formula & symmetry & system & functional & remark & result \\
\hline
InMgBr$_3$ & No. 62 & - & DFT (PBEsol) & - & ΔH$_f$ -1.28 eV atom⁻¹ \\
Pb2CdSnTe4 & P4mm & neutral Sn-on-Pb antisite (site 2 of 2), 32-atom cell, from the pure elements & mBEEF & doubtful: it includes the strain energy of another functional's geometry & formation enthalpy 0.35 eV \\